Formula  Symmetry  Theory  Other spins edge below the valence band top [eV]  Other spins edge above the conduction band bottom [eV]
Fr2NbI2Br4  I4/mmm  r²SCAN+rVV10  1.26  0.46